Calculated properties

clean (100) surface of MgO, surface Mg atom (bonded to 4 O, and to 2 F of the adsorbate; 0.2 Å above the adsorbate-free surface's top heavy atom) beside reacted CF2 (split into CO (with O from the slab, on Mg) and 2 × F (on Mg)), adsorbed at an areal density of 0.71/nm² by HSE06 ΔSCF on r2SCAN+rVV10 geometries (remark: its lab check passed, but had no case like this; its calibration, in a metal, may not carry over; other products may be lower) => Mg 2p3/2 XPS peak position on a binding-energy scale zeroed at the adsorbate-free surface's vacuum level and calibrated with one measured line 53.66 eV
amorphous In-Zn oxide (In:Zn = 1:1), Zn atom (bonded to 4 O; 2.74 Å from the defect) at interstitial H (charge -1; as H on metal; nearest metals In at 1.8 Å, Zn at 2.3 Å, Zn at 2.7 Å, Zn at 2.9 Å and Zn at 3.0 Å) by r2SCAN (remark: not checked against measurements; a learned potential made the glass; usually not the lowest form at this charge; includes a lasting rearrangement of the glass; without the cell's charged background, about 0.2 eV higher per unit of positive charge; with the core hole its sign may differ) => initial-state chemical shift of the Zn 1s binding energy from its mean in the defect-free film -0.28 eV, initial-state Zn 1s core-level binding energy shift relative to the same atom in the defect-free structure 0.21 eV
reaction SiF2CH3* → CH3* + SiF2* on Ru/Si-terminated CsCl-type RuSi(110) by rev-vdW-DF2 (remark: not checked against measurements) => reaction energy with each species adsorbed separately 0.53 eV
D024 Pd3Hf (P6_3/mmc, No. 194), geometry optimized at the r²SCAN level by LAK => average Fermi velocity 6.58 ×10⁵ m/s
F interstitial in low-density amorphous InGaZnO4 (5.24 g/cm³), site where it relaxes to a fluoride ion in the -1 charge state, F coordinated to Ga (2.00 Å) and In (2.13 Å), Fermi level at the CBM, relative to ½F2 by HISS (remark: a learned potential made the glass; not checked against measurements; one site in one model) => energy of formation for charge state -1 -4.05 eV
Mo((CH3)3CN)(N(CH3)2) adsorbed on Si-terminated tetragonal MoSi2(112) by optB88-vdW//rev-vdW-DF2 (remark: the same calculation in rev-vdW-DF2 missed its lab check) => formation energy w.r.t. Mo(s) + CH4(g) + NH3(g) + H2(g) 2.46 eV
H-covered Ge(001)-2×1, with its top layer of Si, reaction H* + H* → H2(g) (recombinative desorption) at the two atoms of one dimer (Si-H and Si-H), 2.56 nm² supercell by HSE06-D3(BJ)//r2SCAN+rVV10 with a ωB97M-V cluster correction (remark: not checked against measurements) => energy change of reaction, final state = separated products 2.27 eV, energy of reaction to the adsorbed products (desorption not included) 2.21 eV, E_des of the gaseous product 0.07 eV
gas-phase electron-impact dissociative ionization V(O)H + e⁻ → H⁺ + VO + 2e⁻ by CCSD(T)//ωB97X-D3(BJ) (remark: not checked against measurements; some of this molecule's thresholds have a large triples correction) => 0 K thermochemical threshold energy 16.11 eV
tetragonal P42/nmc ZrO2 co-doped with V on 12.5% of cation sites and N on 6.25% of anion sites, zero external stress, random alloy modelled by one Zr28V4O60N4 SQS by HSE06 (remark: not checked against measurements; the tetragonal cell is distorted, and is tetragonal only on average) => mean electronic dielectric constant 4.98
Si at the coincidence-type interphase boundary between (111)-oriented Cu and (0001)-oriented, Ta-terminated trigonal Ta2N, solute substitution for Cu at a distance of 1.0 Å from the interface plane, one solute per 0.72 nm², 13:9 surface-cell coincidence, 13.9° rotation, strain on Ta2N -1.2% and -1.2% by r2SCAN (remark: not checked against measurements; an idealized interface, with no sites tried inside the Ta2N) => energy change on moving the solute from a substitutional site in bulk Cu to the segregation site -0.39 eV
Mo(CH3NCH2)(N(CH3)2)3 adsorbed on Mo(111) by rev-vdW-DF2 (remark: some starts fell apart, so it may be short-lived) => shortest molybdenum-molybdenum bond from adsorbate to surface 2.84 Å, d_min(C–Mo), adsorbate C to surface Mo 2.23 Å, d_min(H–Mo), adsorbate H to surface Mo 2.14 Å, d_min(N–Mo), adsorbate N to surface Mo 2.08 Å, longest molybdenum-nitrogen bond length in the adsorbate 2.35 Å, longest carbon-nitrogen bond length in the adsorbate 1.48 Å
InAs (F-43m), slip by 1/6[11-2] on (111), in the glide set, under 3% compressive strain along the plane's normal, counting the work against that constant stress by r2SCAN => magnitude of the slip vector 2.494 Å
scandium-doped ZrO2, monoclinic P21/c polymorph, 6.25% cation-site substitution, 1.56% of O sites vacant as compensation, on a (111) polar-phase template at +2% epitaxial strain, in its own energetically favored orientation, one Zr30Sc2O63 quasirandom configuration by r2SCAN+rVV10 (remark: not checked against measurements) => direction-averaged clamped-strain static permittivity 20.9, out-of-plane static dielectric constant (constant strain, long axis ~55° and twofold axis ~55° from the film normal, normal inside the obtuse angle) 21.7, mean electronic dielectric constant 4.98, ε_min^S (static, smallest principal value) 18.2, intermediate principal low-frequency dielectric constant at constant strain, ionic plus electronic 22.0, maximum principal value of the clamped static dielectric tensor (constant strain) 22.6
Pd2Al3 (P-3m1), jump of one host Al atom into a neighboring Al vacancy, 2.86 Å jump with fractional vector 0.33, 0.67, -0.29, from the 2d Al site to an equivalent one by RPBE (remark: not checked against measurements) => activation barrier for the jump 0.66 eV
gas-phase DEA channel CHF2CF2CH2F + e⁻ → CHF2CF2CH2⁻ (as loosely bound fragments) + F, parent molecule: 1,1,2,2,3-pentafluoropropane by ωB97M-V//ωB97X-D3(BJ) (remark: not checked against measurements) => 0 K thermochemical threshold energy 2.61 eV
amorphous SiO2 with 4.1 OH per nm², band of the Si-O stretch of OH bonded to Si (mixed with the motion of the slab's own bonds; the lower in wavenumber of 2 such; one mode per cell) at the reacting site after the step O-H* + Hf(NEtMe)4 → O-Hf(NEtMe)3* + HNEtMe, 1.5 nm² cell by rev-vdW-DF2 (remark: one small patch, and a learned potential made the glass; the product may have lower forms) => average interatomic distance in the bonds that stretch 1.639 Å